DFT results

The reaction O-H* + Hf(MeCp)2Me(OMe) → O-Hf(MeCp)2Me* + MeOH (Hf(MeCp)2Me(OMe) = methoxo(methyl)bis(methylcyclopentadienyl)hafnium) at a full inhibitor layer of trimethoxy(propyl)silane (bound by Si(nPr)(OMe)3 + H* → SiC5H13O2* + CH4O; 2.8 per nm²), less one molecule per cell, on amorphous SiO$_2$ surface bearing 4.1 OH groups per nm² (1.45 nm² slab cell, gas phase at 10 Pa) was studied in transition-state theory on optB88-vdW//r2SCAN+rVV10 (remark: not checked against measurements; one patch of a glass that a learned potential made; the slab has a lower form; with estimated vibrations), where its Arrhenius activation energy of the reaction from the adsorbed state (250 °C) equals 0.83 eV, its log10 of the rate constant of the reaction from the adsorbed state in s⁻¹ (250 °C) equals 2.1 and its log10 of the reaction probability per collision (250 °C) equals -6.2.
Within transition-state theory on optB88-vdW//r2SCAN+rVV10, the reaction [C6H4N3]* + MoO2Cl2 → Cl* + [C6H4N3]MoO2Cl at a full inhibitor layer of benzotriazole (bound by benzotriazole + NH2* → C6H4N3* + NH3; 3.4 per nm²) on amorphous Si3N4 with 4.3 NH2 and 4.3 NH per nm² (1.16 nm² cell, gas at 10 Pa) (remark: not checked against measurements; an unconfirmed saddle; its edge-sharing tetrahedra may be unusually reactive; one patch of a glass that a learned potential made; the slab has a lower form; with estimated vibrations) is found to have a Arrhenius activation energy of the reaction from the adsorbed state (400 °C) of 1.53 eV, a log10 of the rate constant of the reaction from the adsorbed state in s⁻¹ (400 °C) of 1.8, a log10 of the reverse rate constant in s⁻¹ (400 °C) of 9.7 and a log10 of the reaction probability per collision (400 °C) of -9.4.
The reaction HfCp(OMe)3 → C8H13HfO3* + H* (by C-H scission; HfCp(OMe)3 = (cyclopentadienyl)trimethoxohafnium) at a full inhibitor layer of acetylacetone (enol) (bound by Hacac → C5H7O2* + ½ H2; 2.7 per nm²), less one molecule per cell, on bare W(110) (1.48 nm² cell, gas at 10 Pa) was studied in transition-state theory on rev-vdW-DF2//r2SCAN+rVV10 (remark: not checked against measurements; from a constrained structure, not a true saddle; with estimated vibrations), where its Arrhenius activation energy of the reaction from the adsorbed state (250 °C) equals 1.02 eV, its log10 of the rate constant of the reaction from the adsorbed state in s⁻¹ (250 °C) equals 3.3 and its log10 of the reaction probability per collision (250 °C) equals -1.6.
Within transition-state theory on optB88-vdW//r2SCAN+rVV10, the reaction HfCl4 → HfCl3* + Cl* at a full inhibitor layer of 1,3-dimethylimidazol-2-ylidene (bound by IMe → C5H7N2* + ½ H2; 3.8 per nm²) on Ru(0001) (clean surface) (1.57 nm² slab cell, gas phase at 10 Pa) (remark: not checked against measurements; an unconfirmed saddle; with estimated vibrations) is found to have a Arrhenius activation energy of the reaction from the adsorbed state (250 °C) of 2.04 eV, a log10 of the rate constant of the reaction from the adsorbed state in s⁻¹ (250 °C) of -7.6, a log10 of the reverse rate constant in s⁻¹ (250 °C) of 6.7 and a log10 of the forward rate per site in s⁻¹, ignoring the reverse reaction (250 °C) of -15.0.
The reaction O-H* + Hf(OtBu)4 → O-Hf(OtBu)3* + tBuOH (Hf(OtBu)4 = tetrakis(tert-butoxo)hafnium) at a full inhibitor layer of bis(dimethylamino)dimethylsilane (bound by SiMe2(NMe2)2 + H* → SiC4H12N* + C2H7N; 1.7 per nm²), less one molecule per cell, on amorphous HfO$_2$ surface bearing 6.7 OH groups per nm² (1.19 nm² slab cell, gas phase at 10 Pa) was studied in transition-state theory on ωB97M-V//r2SCAN+rVV10 (remark: not checked against measurements; crowded by its periodic images; one patch of a glass that a learned potential made; with estimated vibrations), where its Arrhenius activation energy of the reaction from the adsorbed state (250 °C) equals 0.33 eV and its log10 of the rate constant of the reaction from the adsorbed state in s⁻¹ (250 °C) equals 6.3.
The reaction CHO2* + H2 → HCOOH + H* at a full inhibitor layer of HCOOH (bound by HCOOH + OH* → CHO2* + H2O; 4.5 per nm²) on amorphous Al$_2$O$_3$ surface bearing 7.2 OH groups per nm² (1.11 nm² slab cell, gas phase at 10 Pa) was studied in transition-state theory on rev-vdW-DF2//r2SCAN+rVV10 (remark: r2SCAN+rVV10 missed its lab check on layers' densities and losses; one patch of a glass that a learned potential made; the slab has a lower form), where its Arrhenius activation energy of the reaction from the adsorbed state (250 °C) equals 1.44 eV, its log10 of the rate constant of the reaction from the adsorbed state in s⁻¹ (250 °C) equals -2.9, its log10 of the reverse rate constant in s⁻¹ (250 °C) equals 11.4, its Arrhenius activation energy of desorption of the gaseous product (250 °C) equals 0.88 eV, its log10 of the rate constant of desorption of the gaseous product in s⁻¹ (250 °C) equals 8.6 and its log10 of the reaction probability per collision (250 °C) equals -18.6.